First-principles data

Calculations on the surface reaction Al(C2H5)F2_ads → Al(C2H5)F_ads + F_ads on RhAl(110), Al/Rh termination with RPBE//rev-vdW-DF2 (remark: this method puts whole depositions too far uphill) yield a ΔE_r (each adsorbed species calculated separately) of 0.53 eV.
Calculations on an In atom (with a share of the trapped electrons; neighbours O at 2.14, 2.17, 2.20 and 2.34 Å; nearest metal Ga at 2.73 Å; 1.45 Å from the defect) at an O vacancy (charge 0; the missing O was bonded to 2 In, 1 Ga and 1 Zn; nearest metals In at 1.4 Å, Ga at 1.7 Å, Zn at 2.5 Å, In at 2.5 Å and In at 3.7 Å) in amorphous oxide with a metal composition of In:Ga:Zn = 3:1:1 with r²SCAN ΔSCF (remark: not checked against measurements; a learned potential made the glass) yield an In 3d BE shift vs. mean In BE of the defect-free film of -0.20 eV.
With hybrid DFT (HSE06), we obtain for Ge at the Zr position in ordered Hf0.5Zr0.5O2 (Cmmm) a lowest thermodynamically stable charge state of -2 e.
With r²SCAN on r²SCAN+rVV10 geometries, we obtain for the reaction Y-O + HF → Y-F + H-O of one molecule with one Y-O bond in a-Y2Si2O7 (for a single typical 2.44 Å bond, target Y 7-fold coordinated by O, leaving O attached to 1 Si and 2 Y at 102° and 136° to the bond) (remark: the same calculation in r2SCAN+rVV10 missed its lab check on reaction energies; a learned potential made the glass; other bonds change too; the search is unsure in glasses with a metal; the molecule falls apart with no barrier) an energy change on reaction, starting from the free gas and the gas-free glass (negative when favoured) of -0.50 eV.
With optB88-vdW//r²SCAN+rVV10, we obtain for tricarbonyl(trimethylenemethane)ruthenium adsorbed on a full inhibitor layer of (dimethylamino)trimethylsilane (bound by SiMe3(NMe2) + H* → SiC3H9* + C2H7N; 2.8 per nm²), less one molecule per cell, on Cu2O(100) with 5.6 bridging OH per nm² (a model of copper's native oxide) (1.43 nm² cell) (remark: not checked against measurements) an energy change on adsorption of the intact molecule (negative if bound) of -0.90 eV.
With r²SCAN+rVV10, we obtain for a free-standing (111) film of 5 cation layers cut from monoclinic (P21/c) HfO2 (with 4 × (O replaced by 2 F) on each face per 49 Å² cell) (remark: not checked against measurements) a ⟨M–O⟩ bond length of 3-coordinated surface O atoms of 2.05 Å, a mean QTAIM charge of surface O with 3 nearest-neighbour cations of -1.27 e, a ⟨M–O⟩ bond length of 4-coordinated surface O atoms of 2.21 Å and a mean QTAIM charge of surface O with 4 nearest-neighbour cations of -1.35 e.
With r²SCAN+rVV10, we obtain for a surface Mo atom (bonded to O and 10 Mo, and to N of the adsorbate; 1.1 Å below the adsorbate-free surface's top heavy atom; one of 2 alike) beside intact adsorbed NH2 on Mo(110)-(2×1) with 0.5 ML of O in threefold hollow sites (surface coverage 0.89 nm⁻²) a bonded Mo–O distance of 2.10 Å, a Mo-Mo bond length (min) of 2.59 Å, a d_max(Mo–Mo) of 3.23 Å and a Mo(surface)-N(adsorbate) bond distance of 2.17 Å.
Calculations on Si on B's site in zinc-blende BP (F-43m) with HSE06 + a hydrogenic model with r²SCAN's band mass (remark: this method missed its lab check) yield a (+/0) thermodynamic transition level above the valence band edge of 1.91 eV and a (+/0) thermodynamic transition level below the conduction band edge of 0.06 eV.